A surface Rh atom (bonded to 9 Rh, and to Ge and Cl of the adsorbate; 0.1 Å above the adsorbate-free surface's top heavy atom; one of 2 alike) beside reacted GeCl4 (split into Ge (on Rh) and 4 × Cl (on Rh)) on clean Rh(111) surface (θ = 1.01 nm⁻²) was studied in PBEsol ΔSCF on r2SCAN+rVV10 geometries (remark: its lab check passed, but had no case like this; other products may be lower), where its Rh 3d5/2 core-level binding energy (CLBE, Fermi-level reference, aligned to one measured peak) equals 306.93 eV and its Rh 3d5/2 core-level shift with respect to the substrate line equals -0.28 eV.